When H impurity at the coincidence-matched Mo(110)/bilayer-graphene heterointerface (1 solute per 1.12 nm², 16:22 surface-cell coincidence, twist 6.2°, graphene strain -0.1% and -2.6%) is calculated with RPBE+D4 (remark: the same calculation in r2SCAN missed its lab check; an idealized interface, with no sites tried inside the graphene; its dispersion energy is unsure; its electronic state is unsure), the Rice-Wang change in the work of separation per solute atom (negative if embrittling) (solute on the Mo fracture surface) is -0.36 eV. When manganese at the coincidence-lattice interface between the (111) face of Ir and the (0001) face of Ti (Γ = 1/1.02 atoms/nm², 16:13 interface supercell, twisted by 13.9°, Ti lattice strained 2.7% and 2.7%) is calculated with RPBE (remark: the same calculation in r2SCAN missed its lab check; an idealized interface, with no sites tried inside the Ti; the interface's composition is only metastable; a lower structure may exist; the conductor would break within itself first), the Rice-Wang change in the work of separation per solute atom (negative if embrittling) (solute on the Ti fracture surface) is 1.23 eV. When Ti at the coincidence interface of Ir(111) with Ta-terminated WC-type TaN(0001) (one solute atom per 1.02 nm², matched at 16:13 surface cells, rotated by 13.9°, TaN strained by 2.7% and 2.7%) is calculated with RPBE (remark: the same calculation in r2SCAN missed its lab check; an idealized interface, with no sites tried inside the TaN; the conductor would break within itself first), the Rice-Wang change in the work of separation per solute atom (negative if embrittling) (solute on the TaN fracture surface) is 2.27 eV. When V at the coincidence interface of Mo(110) with β-Si3N4(0001) (one solute atom per 1.05 nm², matched at 15:2 surface cells, rotated by 19.5°, Si3N4 strained by 3.6% and 1.5%) is calculated with PBEsol (remark: the same calculation in r2SCAN missed its lab check; an idealized interface, with no sites tried inside the Si3N4; the fracture surfaces are metastable; the parted face has a broken bond, near which the guest sits; includes a transfer of charge that parted faces wouldn't have), the Rice-Wang change in the work of separation per solute atom (negative if embrittling) (solute on the Si3N4 fracture surface) is -1.29 eV.